Compound; Symmetry; Functional; Result
ordered HgSe0.4Te0.6; R3m; Stillinger-Weber (force field); "VRH shear modulus G 15.74 GPa; Young's modulus E in the Hill approximation 42.36 GPa; elastic constant C11 68.75 GPa; elastic constant C12 35.46 GPa; elastic constant C13 32.74 GPa; elastic constant C33 71.15 GPa"
Co2 Mo1 Si2 Ti1; Pmc21; PET-OMat-S (machine-learned potential); "VRH shear modulus G 114.7 GPa; Young's modulus E in the Hill approximation 290.6 GPa; Poisson's ratio (Hill) 0.267; vL (polycrystal) 7.234 km/s; polycrystalline transverse sound velocity 4.079 km/s; θD from elastic constants 578.1 K"
ordered Hg0.5Cd0.5Te; P-4m2; GGA-PBE; "VRH shear modulus G 15.40 GPa; Young's modulus E in the Hill approximation 41.14 GPa; elastic constant C11 64.33 GPa; elastic constant C12 23.75 GPa; elastic constant C13 36.11 GPa; elastic constant C33 55.91 GPa"
F8 Mn3 Zn1; P2/m; SevenNet-0 (machine-learned potential); "VRH shear modulus G 26.70 GPa; Young's modulus E in the Hill approximation 72.28 GPa; highest Γ-point phonon frequency of the simulation cell 444.0 cm⁻¹; Poisson's ratio (Hill) 0.353; vL (polycrystal) 5.465 km/s; polycrystalline transverse sound velocity 2.602 km/s"
ordered Hf0.5Zr0.5Cl4; P2; PBE+D3(BJ); "VRH shear modulus G 6.49 GPa; Young's modulus E in the Hill approximation 16.40 GPa; highest Γ-point phonon frequency of the simulation cell 392.5 cm⁻¹; enthalpy of mixing ΔH_mix from the P2/c end members HfCl4 and ZrCl4 -0.106 meV atom⁻¹"
Sb4S3Te3; Cm; MACE-MPA-0+D3(BJ) (machine-learned potential); "VRH shear modulus G 16.06 GPa; Young's modulus E in the Hill approximation 41.55 GPa; Poisson's ratio (Hill) 0.294"
Al1 As2 In2 Sb1; P3m1; DFT-LDA; "VRH shear modulus G 26.95 GPa; Young's modulus E in the Hill approximation 69.86 GPa; elastic constant C11 96.15 GPa; elastic constant C12 40.12 GPa; elastic constant C13 32.79 GPa"
Al5 As6 Ga2 P1; Cm; PET-OMAD-S (machine-learned potential); "VRH shear modulus G 37.15 GPa; Young's modulus E in the Hill approximation 94.35 GPa; highest Γ-point phonon frequency of the simulation cell 414.1 cm⁻¹; Poisson's ratio (Hill) 0.270; calculated Vickers hardness (empirical relation) 5.610 GPa; vL (polycrystal) 5.438 km/s"